Computed values

r2SCAN+rVV10//rev-vdW-DF2 run on SiH3SiH2/Si-terminated TaSi2(10-12) with an Br precoverage of 7.9 nm⁻², 1.53 nm² surface supercell (remark: the same calculation in rev-vdW-DF2 missed its lab check on clean surfaces; the surface itself rearranges; an adsorbed state may be short-lived; the layer has a lower arrangement that the search missed; may include a further rebuilding of the surface; the clean surface was searched harder than the layer) finished: change in adsorbate binding energy from the clean surface (positive = weakened, negative = strengthened) = 2.23 eV
optB88-vdW//rev-vdW-DF2 run on atomic O adsorbed on Ir(111) precovered with 2.5 Me-amd per nm², 1.61 nm² cell, Me-amd: N,N'-dimethylacetamidinate (remark: the same calculation in rev-vdW-DF2 missed its lab check on clean surfaces; the clean surface's cell may differ in width) finished: change in adsorbate binding energy from the clean surface (positive = weakened, negative = strengthened) = -0.05 eV
rev-vdW-DF2 run on Cu(acac)2 adsorbed on Al-terminated θ-CuAl2(001) precovered with 15.9 Al per nm², 1.83 nm² cell, acac: acetylacetonate (remark: this method missed its lab check on clean surfaces; a bond is so stretched that an adsorbate may be little more than its pieces; an adsorbed state may be short-lived; it may split as it lands; the surface itself rearranges; the clean surface was searched harder than the layer) finished: change in adsorbate binding energy from the clean surface (positive = weakened, negative = strengthened) = 0.32 eV
optB88-vdW//rev-vdW-DF2 run on HCOOH adsorbed on Ru(10-15) precovered with 8.9 CO per nm², 1.35 nm² cell (remark: the same calculation in rev-vdW-DF2 missed its lab check on clean surfaces; the layer rearranges into a higher form than its reference, and a lower one may exist; an adsorbed state may be short-lived; the search may have missed a lower arrangement of the layer) finished: change in adsorbate binding energy from the clean surface (positive = weakened, negative = strengthened) = 0.41 eV
rev-vdW-DF2 run on CH3CH2OH adsorbed on Mo(110) precovered with 2.3 acac per nm², 1.75 nm² cell, acac: acetylacetonate (remark: this method missed its lab check on clean surfaces; the layer has a lower arrangement that the search missed; the clean surface's cell may differ in width) finished: change in adsorbate binding energy from the clean surface (positive = weakened, negative = strengthened) = 0.00 eV
rev-vdW-DF2 run on SiHCl2 adsorbed on Si-terminated IrSi(011) (axes b < a < c) precovered with 4.4 PF3 per nm², 1.57 nm² cell (remark: this method missed its lab check on clean surfaces; an adsorbed state may be short-lived) finished: change in adsorbate binding energy from the clean surface (positive = weakened, negative = strengthened) = 1.49 eV
RPBE//rev-vdW-DF2 run on Ni(CH2CHCH2)Cp adsorbed on Ni-terminated δ-Ni2Si(100) (axes b < a < c) precovered with 13.4 Si per nm², 1.05 nm² surface supercell (remark: the same calculation in rev-vdW-DF2 missed its lab check on clean surfaces; it binds differently on the clean surface) finished: change in adsorbate binding energy from the clean surface (positive = weakened, negative = strengthened) = 0.32 eV
RPBE//rev-vdW-DF2 run on Pt(CH2CHCH2)2 on Si-terminated PtSi(011) (cell axes b < a < c) pre-covered with 15.8 Si/nm², 1.58 nm² surface supercell (remark: the same calculation in rev-vdW-DF2 missed its lab check on clean surfaces; the surface itself rearranges; the search may have missed a lower arrangement of the layer; it binds differently on the clean surface) finished: change in adsorbate binding energy from the clean surface (positive = weakened, negative = strengthened) = 0.85 eV